First-principles data

amorphous Si3N4 with 4.3 NH2 and 4.3 NH per nm², reaction [C2HN3]H* + RuO4 → [C2HN3]ORuO2(OH)* at a full inhibitor layer of 1,2,4-triazole (bound by triazole + NH2* → C2H2N3* + NH3; 3.4 per nm²), less one molecule per cell,, 1.16 nm² cell; r²SCAN+rVV10 (remark: not checked against measurements; its edge-sharing tetrahedra may be unusually reactive; one patch of a glass that a learned potential made; the slab has a lower form); ΔE‡ relative to the separated reactants 0.52 eV; activation energy from the adsorbed state 1.15 eV; final-state energy with products adsorbed, relative to reactants at infinite separation -1.54 eV
clean tungsten (110) surface, reaction WOCl4 → WOCl3* + Cl* at a full inhibitor layer of butanethiol (bound by BuSH → C4H9* + S* + ½ H2; 2.7 per nm²), A = 1.48 nm² per cell; rev-vdW-DF2//r²SCAN+rVV10 (remark: not checked against measurements; an unconfirmed saddle; the inhibitors move aside, over an unknown barrier; the top may be a constrained point on the way into the layer); ΔE‡ relative to the separated reactants -0.74 eV